Calculated properties

r2SCAN+rVV10 run on α-quartz SiO2(0001) with 9.7 geminal silanols per nm², etch step (*O)SiCl3 + HCl(g) + H2O(g) → *OH + H2O(g) + SiCl4(g) (HCl breaking the last Si-O back bond, with H2O as the proton's relay; once the site has reacted with 1 HCl), 1.44 nm² cell finished: d(O–H) of the new bond in the product = 0.98 Å
r2SCAN+rVV10 run on a-WO3 with 4.1 OH/nm² (W native oxide model), reaction BuPO3H2 → PC4H11O3(H)* (in which the surface's O-H bond parts, with what it took from the surface in brackets; BuPO3H2 = butylphosphonic acid), 1.46 nm² cell (remark: one patch of a glass that a learned potential made) finished: d(O–H) of the new bond in the product = 1.05 Å